{"compound": "Ti2Ta2Cu3", "space_group": "P6/mmm", "method": "DFT-PBE", "volume [Å³/atom]": 14.9}